Calculated properties

[r²SCAN] TiNb2C2 (Fddd, #70): formation energy per atom = -0.7 eV atom⁻¹
[HSEsol] MgCd2Se2S (Cmc21): net magnetization = 0.0 μB/atom